{"formula": "Fe5Co3", "sg": "I4/mmm", "case": "(100) surface, 4.0 Å film", "xc": "PBEsol+SOC", "work function [eV]": 4.82}
{"formula": "In4AlGaTe2Se4", "sg": "Cm", "xc": "MACE-MPA-0+D3(BJ) (machine-learned potential)", "shear modulus (Hill average) [GPa]": 14.63, "Young's modulus (Hill average) [GPa]": 37.31, "highest zone-centre vibration of the computed cell [cm⁻¹]": 317.0, "energy of mixing from In2GaTeSe2 and In2AlTeSe2 in the Cm structure [meV/atom]": 3.942, "Poisson's ratio (Hill average)": 0.275}
{"formula": "CaPt4Ge2", "sg": "P42/mnm", "case": "(001) face, 9.8 Å film", "xc": "TM", "calculated band gap [eV]": 0.00}
{"formula": "V2Ni3", "sg": "Cmcm", "case": "(100) face, 19.0 Å film", "xc": "PBEsol", "density of states within about 0.2 eV of the Fermi level [states/eV per atom]": 1.101, "spin polarisation near the Fermi level [%]": -4.30, "largest spin moment on one atom [μB]": 0.800}